When HgPbSe (P4/nmm) is calculated with PET-OMat-S (machine-learned potential), the lowest q = 0 optical phonon frequency ν_opt (minus sign if imaginary) is 13.43 cm^-1.